Simulation summary

- TiPSe4 in #10: HSE06+D3(BJ) DOS within ~0.4 eV of EF 0.255 states/eV per atom
- Cs3ClBr2 in #164, neutral Cs vacancy (V_Cs) (next to 3 Br and 3 Cl), calculated in a cell of 24 atoms: SOGGA net spin magnetic moment per cell 0.999 μ_B, largest local magnetic moment (spin contribution) 0.118 μ_B
- cubic BAs in F-43m, Cu substituting for B, 1 in 27: hybrid DFT (HSE06) (remark: doubtful: it includes the strain energy of another functional's geometry) substitution energy 2.83 eV
- InGa5S6 in #156, Zn at the In position (Zn_In), 1 out of 4: r2SCAN+D3(BJ) unit-cell parameter a 3.635 Å, lattice parameter c 23.18 Å, average of the 4 shortest interatomic distances from the doping site 2.352 Å, relative variation of the volume per atom -1.059 %
- (111) Cs2CeI6 surface in #225, film 6.8 angstroms in thickness: DFT-PBEsol average distance from each atom to its closest neighbor 3.192 Å, film thickness (nucleus to nucleus) 3.484 Å, separation of the closest pair of atoms 2.994 Å
- (10-10) HfZr2Co3 surface in #164, film 7.7 angstroms in thickness: HISS (remark: doubtful: it includes the strain energy of another functional's geometry) surface energy 2.65 J/m²
- RhPoAt in #12, sheet, thickness of 2 layers: TASK computed Eg 0.73 eV
- Zr2Pt2GaBi in #122: DFT (r2SCAN) me* 0.84 m0
- ZrV2O7 in #205, As at the O position (As_O) (next to 1 V), 1 out of 28: hybrid DFT (HSE06) unit-cell parameter a 8.934 Å, average nearest-neighbor distance at the doped site 2.293 Å, relative variation of the volume per atom 1.524 %
- CoPt in #141: MS-PBEl (remark: doubtful: it includes the strain energy of another functional's geometry) formation energy per atom -0.14 eV per atom; vs experiment: CoPt (P4/mmm): formation enthalpy = -26.8 kJ/mol (ordered)
- NaLiTe in Pnma, (001) surface, 8.3 Å film: hybrid DFT (HSE06) computed Eg 2.79 eV
- Nb2C in P-3m1, Zr substituting for Nb, 1 in 18: DFT (r2SCAN) unit-cell parameter a 3.141 Å, lattice parameter c 5.001 Å, average of the 3 shortest interatomic distances from the doping site 2.278 Å, relative variation of the volume per atom 0.968 %
- (010) Ge3SiC surface in #8, film 3.7 angstroms in thickness: hybrid DFT (HSE06) electron affinity χ 4.07 eV
- BaSrCa6Se8 in #44: DFT-PBEsol me* 0.39 m0
- Y2RuPt3Ga4 in P-4m2, neutral Ga vacancy (site 1 of 3), 30-atom cell: BEEF-vdW DOS within ~0.4 eV of EF 0.516 states/eV per atom
- CrSbS3 in #62, Br at the S position (Br_S) (next to 2 Cr and 1 Sb), 1 out of 24: DFT (r2SCAN) unit-cell parameter a 9.049 Å, cell parameter along the b axis 3.607 Å, lattice parameter c 13.05 Å, average of the 3 shortest interatomic distances from the doping site 2.802 Å, relative variation of the volume per atom 2.012 %
- Mg5Ag6Al in C2/m, neutral Al-on-Ag antisite (next to 6 Ag, 1 Al and 7 Mg), 24-atom cell: MVS DOS within ~0.4 eV of EF 0.249 states/eV per atom
- (001) scheelite CeNbO4 surface, film 5.6 angstroms in thickness: DFT-PBEsol (remark: doubtful) DOS within ~0.2 eV of EF 1.322 states/eV per atom
- ZrCu4Al8 in #71: DFT (r2SCAN) DOS within ~0.4 eV of EF 0.307 states/eV per atom
- CaTi3Bi4 in Fmmm, W substituting for Ca, 1 in 4: optB88-vdW DOS within ~0.4 eV of EF 0.590 states/eV per atom
- TaWS3Te in Cm, sheet, 2 layers: mBEEF (remark: doubtful) E_vac − EF 6.01 eV
- YScCr2O8 in #119: DFT-PBEsol bulk modulus K 144 GPa
- (110) MgCoAs surface in #62, film 6.7 angstroms in thickness: DFT (r2SCAN) (remark: doubtful) E_vac − EF 4.03 eV
- Ni2AuCuSn4 in #164: WC computed Eg 0.00 eV